{"formula": "Sn-doped polar orthorhombic HfO2 (Pca2₁) with Sn on 12.5% of cation sites", "case": "zero external stress, one Hf28Sn4O64 SQS supercell, one domain, index 1 for the long axis and 3 for the polar axis, pointing along P relative to fluorite", "xc": "LDA", "remark": "not checked against measurements", "stiffness matrix element C11 [GPa]": 383, "stiffness matrix element C22 [GPa]": 408, "stiffness matrix element C33 [GPa]": 392, "stiffness matrix element C23 [GPa]": 134, "stiffness matrix element C13 [GPa]": 111, "stiffness matrix element C12 [GPa]": 155}
{"formula": "hexagonal wurtzite AlN containing scandium on 33.3% of cation sites, arranged as whole columns along [0001]", "case": "fully relaxed Al32Sc16N48 supercell, single-domain", "xc": "PBEsol", "stiffness matrix element C11 [GPa]": 298, "stiffness matrix element C12 [GPa]": 148, "stiffness matrix element C13 [GPa]": 131, "stiffness matrix element C33 [GPa]": 203, "stiffness matrix element C44 [GPa]": 96}
{"formula": "wurtzite-type GaN with scandium substituted on 25% of the cation sites", "case": "single-domain (0001) epitaxial film, +2% biaxial strain, alloy modeled by one Ga36Sc12N48 SQS", "xc": "PBEsol", "remark": "not checked against measurements", "stiffness matrix element C11 [GPa]": 265, "stiffness matrix element C12 [GPa]": 117, "stiffness matrix element C13 [GPa]": 107, "stiffness matrix element C33 [GPa]": 215, "stiffness matrix element C44 [GPa]": 83}
{"formula": "wurtzite-type AlN with yttrium substituted on 4.17% of the cation sites", "case": "zero stress, one Al46Y2N48 special quasirandom structure (SQS), single-domain", "xc": "PBEsol", "remark": "not checked against measurements", "stiffness matrix element C11 [GPa]": 354, "stiffness matrix element C12 [GPa]": 135, "stiffness matrix element C13 [GPa]": 112, "stiffness matrix element C33 [GPa]": 326, "stiffness matrix element C44 [GPa]": 104}
{"formula": "polar orthorhombic (Pca21) HfO2 with Nb on 3.12% of the cation sites and N on 1.56% of the anion sites", "case": "stress-free, one quasi-random Hf31NbO63N cell, single domain, axis 1 the long one and 3 along the polarization as counted from fluorite", "xc": "PBEsol", "remark": "not checked against measurements", "stiffness matrix element C11 [GPa]": 389, "stiffness matrix element C22 [GPa]": 399, "stiffness matrix element C33 [GPa]": 392, "stiffness matrix element C23 [GPa]": 132, "stiffness matrix element C13 [GPa]": 118, "stiffness matrix element C12 [GPa]": 150}
{"formula": "polar orthorhombic ZrO2 (space group 29) with cation-site Ni at 9.38% and compensating O vacancies on 4.69% of the O sublattice", "case": "zero external stress, one Zr29Ni3O61 SQS supercell, one domain, index 1 for the long axis and 3 for the polar axis, pointing along P relative to fluorite", "xc": "r2SCAN", "remark": "not checked against measurements", "stiffness matrix element C11 [GPa]": 279, "stiffness matrix element C22 [GPa]": 350, "stiffness matrix element C33 [GPa]": 344, "stiffness matrix element C23 [GPa]": 117, "stiffness matrix element C13 [GPa]": 81, "stiffness matrix element C12 [GPa]": 112}
{"formula": "Y/Nb co-substituted Pca2₁ ZrO2 (Y on 6.25% of cation sites, Nb on 6.25% of cation sites)", "case": "zero external stress, one Zr28Y2Nb2O64 SQS supercell, one domain, index 1 for the long axis and 3 for the polar axis, pointing along P relative to fluorite", "xc": "LDA", "remark": "not checked against measurements", "stiffness matrix element C11 [GPa]": 390, "stiffness matrix element C22 [GPa]": 386, "stiffness matrix element C33 [GPa]": 364, "stiffness matrix element C23 [GPa]": 131, "stiffness matrix element C13 [GPa]": 126, "stiffness matrix element C12 [GPa]": 161}
{"formula": "wurtzite-type GaN with yttrium substituted on 33.3% of the cation sites", "case": "single-domain (0001) epitaxial film, 0% biaxial strain, alloy modeled by one Ga32Y16N48 SQS", "xc": "LDA", "remark": "not checked against measurements", "stiffness matrix element C11 [GPa]": 238, "stiffness matrix element C12 [GPa]": 132, "stiffness matrix element C13 [GPa]": 123, "stiffness matrix element C33 [GPa]": 214, "stiffness matrix element C44 [GPa]": 61}
{"formula": "wurtzite AlN with Mg on 12.5% of the cation sites and Hf on 12.5% of the cation sites", "case": "stress-free, one quasi-random Al36Mg6Hf6N48 cell, single domain", "xc": "r²SCAN+rVV10", "remark": "not checked against measurements", "stiffness matrix element C11 [GPa]": 335, "stiffness matrix element C12 [GPa]": 144, "stiffness matrix element C13 [GPa]": 122, "stiffness matrix element C33 [GPa]": 246, "stiffness matrix element C44 [GPa]": 107}
{"formula": "polar orthorhombic (Pca21) Hf0.5Zr0.5O2 with La on 6.25% of the cation sites, Ce on 3.12% of the cation sites and compensating vacancies on 1.56% of the O sites", "case": "stress-free, one quasi-random Zr15Hf14La2CeO63 cell, single domain, axis 1 the long one and 3 along the polarization as counted from fluorite", "xc": "PBEsol", "remark": "not checked against measurements", "stiffness matrix element C11 [GPa]": 337, "stiffness matrix element C22 [GPa]": 354, "stiffness matrix element C33 [GPa]": 359, "stiffness matrix element C23 [GPa]": 126, "stiffness matrix element C13 [GPa]": 116, "stiffness matrix element C12 [GPa]": 136}
{"formula": "polar orthorhombic (Pca21) ZrO2 with Be on 3.12% of the cation sites and compensating vacancies on 1.56% of the O sites", "case": "(111) film at -2% biaxial strain, one quasi-random Zr31BeO63 cell, single domain, axis 1 the long one and 3 along the polarization as counted from fluorite", "xc": "r2SCAN", "remark": "not checked against measurements", "stiffness matrix element C11 [GPa]": 376, "stiffness matrix element C22 [GPa]": 377, "stiffness matrix element C33 [GPa]": 350, "stiffness matrix element C23 [GPa]": 125, "stiffness matrix element C13 [GPa]": 122, "stiffness matrix element C12 [GPa]": 159}
{"formula": "wurtzite GaN with Ca on 8.33% of the cation sites and Ta on 4.17% of the cation sites", "case": "stress-free, one quasi-random Ga42Ca4Ta2N48 cell, single domain", "xc": "PBEsol", "remark": "not checked against measurements", "stiffness matrix element C11 [GPa]": 291, "stiffness matrix element C12 [GPa]": 123, "stiffness matrix element C13 [GPa]": 104, "stiffness matrix element C33 [GPa]": 296, "stiffness matrix element C44 [GPa]": 77}
{"formula": "wurtzite-type ZnO with beryllium substituted on 25% of the cation sites", "case": "single-domain (0001) epitaxial film, -3% biaxial strain, alloy modeled by one Zn36Be12O48 SQS", "xc": "r2SCAN", "remark": "not checked against measurements", "stiffness matrix element C11 [GPa]": 258, "stiffness matrix element C12 [GPa]": 146, "stiffness matrix element C13 [GPa]": 118, "stiffness matrix element C33 [GPa]": 287, "stiffness matrix element C44 [GPa]": 44}
{"formula": "ZrO2 in the polar orthorhombic phase (space group Pca2_1, No. 29) with uncompensated V_O on 1.56% of O sites", "case": "stress-free Zr32O63 cell, monodomain, 1 = long axis, 3 = polarization direction with fluorite as the nonpolar reference", "xc": "r²SCAN+rVV10", "remark": "not checked against measurements", "stiffness matrix element C11 [GPa]": 375, "stiffness matrix element C22 [GPa]": 380, "stiffness matrix element C33 [GPa]": 356, "stiffness matrix element C23 [GPa]": 121, "stiffness matrix element C13 [GPa]": 110, "stiffness matrix element C12 [GPa]": 148}
{"formula": "Be/Zr co-substituted wurtzite GaN with cation-site fractions of 16.7% Be and 16.7% Zr", "case": "zero stress, one Ga32Be8Zr8N48 special quasirandom structure (SQS), single-domain", "xc": "HSE06", "remark": "not checked against measurements", "stiffness matrix element C11 [GPa]": 298, "stiffness matrix element C12 [GPa]": 133, "stiffness matrix element C13 [GPa]": 119, "stiffness matrix element C33 [GPa]": 281, "stiffness matrix element C44 [GPa]": 89}
{"formula": "Li/P co-substituted wurtzite GaN with cation-site fractions of 4.17% Li and 4.17% P", "case": "zero stress, one Ga44Li2P2N48 special quasirandom structure (SQS), single-domain", "xc": "r²SCAN+rVV10", "remark": "not checked against measurements", "stiffness matrix element C11 [GPa]": 346, "stiffness matrix element C12 [GPa]": 130, "stiffness matrix element C13 [GPa]": 94, "stiffness matrix element C33 [GPa]": 383, "stiffness matrix element C44 [GPa]": 93}
{"formula": "Ca-doped polar orthorhombic (Pca2_1) ZrO2 with Ca on 3.12% of cation sites, compensating vacancies on 1.56% and uncompensated vacancies on 1.56% of the O sites", "case": "zero external stress, one Zr31CaO62 SQS supercell, one domain, index 1 for the long axis and 3 for the polar axis, pointing along P relative to fluorite", "xc": "HSE06", "remark": "not checked against measurements", "stiffness matrix element C11 [GPa]": 337, "stiffness matrix element C22 [GPa]": 382, "stiffness matrix element C33 [GPa]": 381, "stiffness matrix element C23 [GPa]": 128, "stiffness matrix element C13 [GPa]": 103, "stiffness matrix element C12 [GPa]": 133}
{"formula": "wurtzite-type Al0.67Sc0.33N with gallium substituted on 16.7% of the cation sites", "case": "single-domain (0001) epitaxial film, -3% biaxial strain, alloy modeled by one Al24Sc16Ga8N48 SQS", "xc": "PBEsol", "remark": "not checked against measurements", "stiffness matrix element C11 [GPa]": 313, "stiffness matrix element C12 [GPa]": 164, "stiffness matrix element C13 [GPa]": 136, "stiffness matrix element C33 [GPa]": 280, "stiffness matrix element C44 [GPa]": 68}
{"formula": "Mg/Hf co-substituted wurtzite GaN with cation-site fractions of 25% Mg and 25% Hf", "case": "zero stress, one Ga24Mg12Hf12N48 special quasirandom structure (SQS), single-domain", "xc": "LDA", "remark": "not checked against measurements", "stiffness matrix element C11 [GPa]": 260, "stiffness matrix element C12 [GPa]": 133, "stiffness matrix element C13 [GPa]": 120, "stiffness matrix element C33 [GPa]": 169, "stiffness matrix element C44 [GPa]": 74}
{"formula": "polar orthorhombic Hf0.5Zr0.5O2 (space group 29) with cation-site Lu at 6.25% and compensating O vacancies on 1.56% of the O sublattice", "case": "film orientation (111), biaxial strain +2%, alloy model: one Hf15Zr15Lu2O63 SQS, domain state: single, tensor axes: 1 = long axis, 3 = P direction from the fluorite reference", "xc": "LDA", "remark": "not checked against measurements", "stiffness matrix element C11 [GPa]": 345, "stiffness matrix element C22 [GPa]": 381, "stiffness matrix element C33 [GPa]": 378, "stiffness matrix element C23 [GPa]": 124, "stiffness matrix element C13 [GPa]": 107, "stiffness matrix element C12 [GPa]": 134}
{"formula": "ZrO2 doped with 6.25% Mo (cation-site basis) in the polar orthorhombic Pca2_1 phase, with 3.12% cation vacancies (cation-site basis) as charge compensation", "case": "zero external stress, one Zr29Mo2O64 SQS supercell, one domain, index 1 for the long axis and 3 for the polar axis, pointing along P relative to fluorite", "xc": "PBEsol", "remark": "not checked against measurements", "stiffness matrix element C11 [GPa]": 283, "stiffness matrix element C22 [GPa]": 323, "stiffness matrix element C33 [GPa]": 314, "stiffness matrix element C23 [GPa]": 106, "stiffness matrix element C13 [GPa]": 81, "stiffness matrix element C12 [GPa]": 110}
{"formula": "polar orthorhombic (Pca21) Hf0.5Zr0.5O2 with La on 12.5% of the cation sites and compensating vacancies on 3.12% of the O sites", "case": "(001) film at +2% biaxial strain, one quasi-random Hf14Zr14La4O62 cell, single domain, axis 1 the long one and 3 along the polarization as counted from fluorite", "xc": "LDA", "remark": "not checked against measurements; the polar phase is strongly distorted", "stiffness matrix element C11 [GPa]": 262, "stiffness matrix element C22 [GPa]": 340, "stiffness matrix element C33 [GPa]": 346, "stiffness matrix element C23 [GPa]": 123, "stiffness matrix element C13 [GPa]": 105, "stiffness matrix element C12 [GPa]": 94}
{"formula": "Y-doped polar orthorhombic (Pca2_1) HfO2 with Y on 6.25% of cation sites, compensating vacancies on 1.56% and uncompensated vacancies on 1.56% of the O sites", "case": "zero external stress, one Hf30Y2O62 SQS supercell, one domain, index 1 for the long axis and 3 for the polar axis, pointing along P relative to fluorite", "xc": "r²SCAN+rVV10", "remark": "not checked against measurements", "stiffness matrix element C11 [GPa]": 382, "stiffness matrix element C22 [GPa]": 389, "stiffness matrix element C33 [GPa]": 382, "stiffness matrix element C23 [GPa]": 129, "stiffness matrix element C13 [GPa]": 118, "stiffness matrix element C12 [GPa]": 153}
{"formula": "AlN:P (wurtzite, 2.08% of anion sites substituted)", "case": "fully relaxed Al48PN47 supercell, single-domain", "xc": "PBEsol", "remark": "not checked against measurements", "stiffness matrix element C11 [GPa]": 368, "stiffness matrix element C12 [GPa]": 134, "stiffness matrix element C13 [GPa]": 105, "stiffness matrix element C33 [GPa]": 345, "stiffness matrix element C44 [GPa]": 107}